First-principles data

CdN4Sc2Si (I-42m) (under 10 GPa pressure) was studied in PET-MAD-S 1.6 (machine-learned potential) (remark: without LO-TO splitting), where its highest optical phonon frequency at Γ equals 842 1/cm.